- (Ti, C)-codoped rock-salt AlN with 8.33% of the cations replaced by Ti and 8.33% of the anions by C, zero external stress, random alloy modelled by one Al44Ti4C4N44 SQS: r2SCAN+rVV10 (remark: not checked against measurements) a-axis lattice parameter 4.072 angstrom
- AlH(CH3)2* + RuCl4* -> AlH(CH3)2Cl* + RuCl3* on Al/Ru-terminated RuAl (110): optB88-vdW//rev-vdW-DF2 (remark: the same calculation in rev-vdW-DF2 missed its lab check; close to its periodic image, so may depend on the cell's size; the barrier may be too low, as DFT didn't follow the whole path) activation energy Ea (reference: reactants adsorbed separately) 0.87 eV
- amorphous oxide with a metal composition of In:Ga:Zn = 1:3:6, H atom (neighbours Ga at 1.64 Å (which has 4 O), Zn at 1.78 Å (4 O); nearest O at 2.44 and 2.47 Å) at an O vacancy holding one H (charge 0; as H on metal; the missing O was bonded to 1 Ga and 3 Zn; nearest metals Zn at 1.5 Å, Ga at 2.0 Å, Zn at 2.5 Å, Ga at 3.1 Å and Zn at 3.1 Å): r²SCAN (remark: a learned potential made the glass; this form is never the stable one in HSE06) integrated s spin density within the atom's PAW sphere 0.004 electrons
- HfZrO4 (Pc, no. 7), defect pair of Ti replacing Hf and F replacing O, polar orthorhombic phase, Hf and Zr in alternate (001) planes, charge +1, on the O site with 2 Hf at 2.04 to 2.13 Å and 1 Zr at 2.17 Å, atom: F with 1 Hf at 2.11 Å, 1 Zr at 2.27 Å, 1 Ti at 2.34 Å and 5 O at 2.45 to 2.71 Å, part of the defect: r2SCAN ΔSCF (remark: such values missed their lab check, which had only other elements) F 1s core-level binding energy shift relative to substitutional F on the O site in charge state +1 -0.37 eV, initial-state F 1s binding-energy shift with respect to the F_O defect with charge +1 -0.31 eV, final-state component of the F 1s CLS (vs. F_O with q = +1) -0.06 eV
- NH2/OH/NH-terminated a-Si2N2O (1.7, 3.4 and 3.4 groups/nm², respectively), etch step (*N)(*O)2Si(NH2) + H2O(g) → (*N)(*O)2Si(OH) + NH3(g) (H2O replacing NH2), 1.18 nm² slab cell, reaction at the Si with starting bonds of 1.63 and 1.64 Å to O and 1.71 and 1.72 Å to N, of which the 1.71 Å one is cleaved: r2SCAN+rVV10 (remark: one patch of a glass that a learned potential made; one site of one small amorphous model; the surface is metastable, as it has a lower form) highest occupied level of the slab relative to the vacuum level before reaction -5.58 eV, vacuum-aligned LUMO level of the starting slab -1.14 eV, outward dipole moment of the cell at the TS relative to the unreacted surface 0.11 e Å, Hirshfeld partial charge on the reacting silicon in the transition state 0.54 e
- Ti (P63/mmc), free-standing 1.39 nm thick (0001) film, 6 atomic layers: PBEsol on rescaled r2SCAN geometries (remark: not checked against measurements) energy per atom relative to the bulk crystal at 0 K 0.330 eV atom⁻¹, excess energy per unit nominal surface area at 0 K 2.17 J/m2
- clean β-Ga2O3(010) slab, surface Ga atom (bonded to 3 O, and to N of the adsorbate; 0.1 Å below the adsorbate-free surface's top heavy atom) beside the adsorbed product of the step NH3 → NH2* + H* (NH3 dissociates at a bond to H), adsorbate coverage of 0.73 per nm²: r2SCAN ΔSCF on r2SCAN+rVV10 geometries (remark: its lab check passed, but had no case like this; the surface is metastable, as it has a lower form; its calibration, in a metal, may not carry over; the product may have lower forms) BE(Ga 2p3/2) relative to E_vac of the surface prior to adsorption (single-line experimental calibration) 1123.84 eV
- Ge(111) with a monolayer of H (one on each outermost Ge atom), etch step (*Ge)GeCl3 + HF(g) + H2O(g) → *GeH + GeCl3F(g) + H2O(g) (HF breaking the last Ge-Ge back bond, with H2O as the proton's relay), computational cell spanning 1.25 nm² in the surface plane: r2SCAN+rVV10 outward dipole moment of the cell at the TS relative to the unreacted surface 0.11 e Å, Hirshfeld partial charge on the reacting fluorine in the transition state -0.22 e, Hirshfeld partial charge on the reacting oxygen in the transition state -0.14 e, post-reaction outward dipole of the simulation cell minus that of the pre-reaction surface (any gas-phase product excluded) 0.45 e Å
- a-In-Zn-O (cation ratio In:Zn = 1:3), O atom (bonded to 2 In and 2 Zn; 3.32 Å from the defect) at an O vacancy (charge +2; the missing O was bonded to 1 In and 3 Zn; nearest metals Zn at 2.1 Å, Zn at 2.1 Å, In at 2.5 Å, Zn at 2.8 Å and In at 3.3 Å): LAK on r2SCAN geometries (remark: such values missed their lab check; a learned potential made the glass) ¹⁷O QCC (C_Q) -2.42 MHz
- (0001) surface of β-Si3N4 bearing 6.0 NH2 and 6.0 NH per square nanometer, gain peak (mostly the bend of NH bonded to two Si) in the infrared difference spectrum (after less before, reacting groups only, field normal to the surface, 20 cm-1 line width) of the step N-H* + HfI4 → N-HfI3* + HI, cell covering 1.5 square nanometres: r2SCAN+rVV10 (remark: such values missed their lab check in r2SCAN+rVV10; the product may have lower forms) harmonic vibrational frequency 1166 cm^-1
- Ti2AlC (P63/mmc, no. 194), Ca replacing Al: PBEsol on r2SCAN geometries (remark: not checked against measurements) defect formation energy of dissolved Ca, chemical potentials fixed by bulk Ca and bulk Al 2.18 eV
- second intermediate along the pathway by which H3PO4 breaks the Si–O bond of SiF3-OSi(OH)3 (a cluster representing SiO2) in water, 1 further explicit water, etchant at 1 mol/L, associative path; at this point: adduct: B3LYP-D4/C-PCM interatomic distance r(Si-O) for the bond to the departing group 1.708 angstrom
- RhAl (Pm-3m, no. 221), Ta diffusing by the vacancy mechanism, Al-site species + V_Al pair, chemical-potential range cut off by elemental precipitation or spontaneous vacancies, stability against other compounds not imposed: optB86b-vdW on r2SCAN geometries (remark: the same calculation in r2SCAN missed its lab check; may not be converged with the cell's size; diffusion in real samples may be far faster) Ea for diffusion, equilibrium cv, Rh-rich 3.05 eV, Ea for diffusion, equilibrium cv, Al-rich 4.78 eV
- unmodified nickel (111), ordered monolayer of the phosphonic acid C7H9O3P (R-PO(OH)2 → RPO3H* + ½ H2, R = benzyl): BEEF-vdW on rev-vdW-DF2 geometries (remark: not checked against measurements; a small difference, which magnifies errors) differential reaction energy per molecule from 3.21 to 3.85 molecules/nm² (negative = favorable) -0.3 eV, differential reaction energy per molecule from 3.85 to 4.81 molecules/nm² (negative = favorable) -1.0 eV
- ligand redistribution RhF6(g) + SiH2I2(g) → RhF5I(g) + SiH2FI(g): ωB97X-D3(BJ) Rh–F interatomic distance for the bond that reacts in the first reactant 1.81 angstrom, Mayer bond order (MBO) of the reactive Rh–F bond in the first reactant 0.90, q(Rh) (Hirshfeld, reactant 1) 1.05 e, Si–I interatomic distance for the bond undergoing reaction in the second reactant 2.41 angstrom, Mayer bond order of the reacting Si-I bond in the second reactant 1.18, Hirshfeld atomic charge q(Si) in the second reactant 0.24 e
- bare TiSi2 (001) substrate (C54 phase), Cl atom (in Cl4W; bonded to W, and to Ti of the surface; one of 4 alike) of reacted WCl5 (split into Cl4W (on Si and Ti) and Cl (on Ti)), adsorbate coverage of 0.64 per nm²: r2SCAN ΔSCF on r2SCAN+rVV10 geometries (remark: not checked against measurements; the thin slab distorts; the surface is metastable, as it has a lower form; other products may be lower) ΔBE(Cl 2p3/2) vs. Cl bonded to H in HCl(g) (adsorbate-free surface work function Φ added) -4.73 eV, Cl 2p3/2 BE shift, initial-state part (adsorbate-free surface WF added, reference: Cl bonded to H in gas-phase HCl) -0.67 eV, Cl 2p3/2 BE shift due to final-state effects, referenced to Cl bound to H in HCl vapor (WF of the adsorbate-free surface added to the BE) -4.06 eV
- zinc-blende GaP (F-43m), S on P's site next to a vacancy of Ga, charge 0, spin 1, about C3v symmetry, nucleus: S with 3 Ga at 2.35 Å, part of the defect, 3.81 Å from the atom with the most spin: HSE e²Qq/h of ³³S 17.2 MHz, η 0.00, integrated spin magnetization in the atom's Voronoi volume 0.008 electrons, PAW-sphere s spin population of the atom -0.001 electrons, l = 1 component of the spin population in the atom's PAW sphere 0.003 electrons
- ZrSiO4 (I41/amd, no. 141), defect pair of F replacing O and Al replacing Si, lowest-energy configuration for each charge state: HSE (remark: the supercell may bias an open shell's anisotropy; not checked against measurements) formation energy change ΔE_form at the VBM for defect charge +1 and a -1.5% hydrostatic change in cell volume 107 meV, formation energy change ΔE_form at the VBM for defect charge +1 and a +1.5% hydrostatic change in cell volume -105 meV, E_form(ε_biax = -2%) − E_form(ε_biax = 0), (001) plane, q = +1, EF = EV 97 meV, E_form(ε_biax = +2%) − E_form(ε_biax = 0), (001) plane, q = +1, EF = EV -60 meV, ΔE_form (-1% strain, uniaxial stress ∥ [100], q = +1, EF at VBM, most stable orientation) 18 meV, ΔE_form (+1% strain, uniaxial stress ∥ [100], q = +1, EF at VBM, most stable orientation) -22 meV
- amorphous InGaZnO4 generated with a cooling rate of 3 K/ps, Ga atom (bonded to 4 O; 3.57 Å from the defect) at an O vacancy with one H 3.6 Å away (charge -1; as H on metal; the missing O was bonded to 2 In and 1 Zn; the metals nearest to the vacant site are Zn at 1.4 Å, Ga at 1.5 Å, In at 2.4 Å, Zn at 2.9 Å and Zn at 3.5 Å): LAK on r2SCAN geometries (remark: such values missed their lab check; a learned potential made the glass; metals trap two of the electrons, and in HSE06 such forms are almost never as stable as charge +1) ⁷¹Ga quadrupole coupling C_Q (eQV_zz/h) -28.6 MHz
- amorphous In-Ga-Zn oxide (In:Ga:Zn = 1:4:1), Ga atom (bonded to 4 O; 2.57 Å from the defect) at interstitial H (charge -1; as a hydroxyl; nearest metals Zn at 2.4 Å, Ga at 2.5 Å, Zn at 2.6 Å, Ga at 2.6 Å and In at 3.1 Å): HSE06 on r2SCAN geometries (remark: such values missed their lab check; a learned potential made the glass; metals trap two of the electrons, and in HSE06 such forms are almost never as stable as charge +1; includes a lasting rearrangement of the glass; the sign means little, as η is near 1) ⁷¹Ga quadrupole coupling C_Q (eQV_zz/h) 17.1 MHz
- MgZnO2 (Pmc21, no. 26), Rh replacing Zn, ordered phase of the alloy, optimal growth conditions for incorporation, chemical potentials of 0 eV (Rh) and -1.69 eV (Zn) relative to their elemental references: r2SCAN with HSE06 band edges (remark: the host itself is unstable; the chemical potentials are unsure; an unsure finite-size correction; not checked against measurements) formation energy (charge +3, Fermi level at VBM) -1.22 eV, formation energy (charge +2, Fermi level at VBM) -1.07 eV
- amorphous Ga-Zn oxide (Ga:Zn = 1:2), O atom (bonded to 1 Ga and 2 Zn; 3.10 Å from the defect) at an O vacancy holding two H (charge 0; as two H on metals; the missing O was bonded to 1 Ga and 3 Zn; nearest metals Ga at 1.7 Å, Zn at 2.2 Å, Zn at 2.4 Å, Zn at 2.5 Å and Zn at 3.3 Å): r²SCAN (remark: such values missed their lab check; a learned potential made the glass; includes a lasting rearrangement of the glass) ¹⁷O QCC (C_Q) 4.45 MHz, quadrupole asymmetry parameter η 0.70
- anatase TiO2, defect pair of N replacing O and N replacing O, charge -1, spin 1/2, about C1 symmetry, nucleus: O with 3 Ti at 1.89 to 2.02 Å, 2.8 Å from the atom with the most spin: PBEsol on HSE06 geometries (remark: this charge is never the stable one) ¹⁷O A_iso -7.16 MHz, anisotropic ¹⁷O hyperfine coupling constant b (A∥ = a + 2b) -3.65 MHz, ¹⁷O quadrupole coupling constant -0.77 MHz, integrated spin magnetization in the atom's Voronoi volume 0.023 electrons
- interstitial O in non-crystalline In-Ga oxide of metal ratio In:Ga = 1:2, site mean: HISS (remark: a learned potential made the glass; not checked against measurements; it may sooner change its charge at most sites; a lower hop is often missed) lowest single-hop barrier (charge 0, the O-O bond passes to another pair of O) 1.86 eV